Simulation summary

gallium mononitride (GaN), Mg–F defect pair (Mg_Ga–F_i), in its lowest form at each charge by HSE (remark: not checked against measurements) -> change in formation energy at a hydrostatic volume change of -1.5% (charge 0) 235 meV, change in formation energy at a hydrostatic volume change of +1.5% (charge 0) -231 meV, change in formation energy at -2% biaxial strain in the (001) plane (charge 0) 287 meV, change in formation energy at +2% biaxial strain in the (001) plane (charge 0) -311 meV, change in formation energy at -1% strain under uniaxial stress along [100] in the most favourable orientation (charge 0) 38 meV, change in formation energy at +1% strain under uniaxial stress along [100] in the most favourable orientation (charge 0) -60 meV
monoclinic hafnium dioxide, C–Si defect pair (C_O–Si_Hf), in its lowest form at each charge by HSE (remark: not checked against measurements) -> change in formation energy at a hydrostatic volume change of -1.5% (charge +2, Fermi level at the valence band top) -48 meV, change in formation energy at a hydrostatic volume change of +1.5% (charge +2, Fermi level at the valence band top) 18 meV, change in formation energy at -2% biaxial strain in the (001) plane (charge +2, Fermi level at the valence band top) -18 meV, change in formation energy at +2% biaxial strain in the (001) plane (charge +2, Fermi level at the valence band top) -183 meV, change in formation energy at -1% strain under uniaxial stress along [100] (charge +2, Fermi level at the valence band top) 50 meV, change in formation energy at +1% strain under uniaxial stress along [100] (charge +2, Fermi level at the valence band top) -56 meV
elemental silicon (Si), In–vacancy defect pair (In_Si–V_Si), in its lowest form at each charge by HSE (remark: the spin is unsure) -> change in formation energy at a hydrostatic volume change of -1.5% (charge -1, Fermi level at the valence band top) -117 meV, change in formation energy at a hydrostatic volume change of +1.5% (charge -1, Fermi level at the valence band top) 101 meV, change in formation energy at -2% biaxial strain in the (001) plane in the most favourable orientation (charge -1, Fermi level at the valence band top) -343 meV, change in formation energy at +2% biaxial strain in the (001) plane in the most favourable orientation (charge -1, Fermi level at the valence band top) -43 meV, change in formation energy at -1% strain under uniaxial stress along [110] in the most favourable orientation (charge -1, Fermi level at the valence band top) -186 meV, change in formation energy at +1% strain under uniaxial stress along [110] in the most favourable orientation (charge -1, Fermi level at the valence band top) -64 meV
zincblende carborundum, Cu-on-Si substitution (Cu_Si), in its lowest form at each charge by HSE (remark: not checked against measurements) -> change in formation energy at a hydrostatic volume change of -1.5% (charge 0) 73 meV, change in formation energy at a hydrostatic volume change of +1.5% (charge 0) -74 meV, change in formation energy at -2% biaxial strain in the (001) plane in the most favourable orientation (charge 0) 107 meV, change in formation energy at +2% biaxial strain in the (001) plane in the most favourable orientation (charge 0) -149 meV, change in formation energy at -1% strain under uniaxial stress along [110] in the most favourable orientation (charge 0) 31 meV, change in formation energy at +1% strain under uniaxial stress along [110] in the most favourable orientation (charge 0) -37 meV